Simulation summary

ensemble Monte Carlo (on r2SCAN's valleys corrected by HSE06) predicts that Zn2Sn2As3P (C2) has an average electron velocity over the first 50 nm at 100 kV/cm of 5.87 10⁷ cm/s and an electron drift velocity vd at E = 100 kV/cm of 0.64 10⁷ cm/s. HSE06, on the structure from r2SCANh, of the electrons alone, at long wavelengths predicts that WMo2O6 (P42/mnm, No. 136) has an index of refraction calculated with HSE06 of 2.950 and a HSE06 birefringence of 0.087.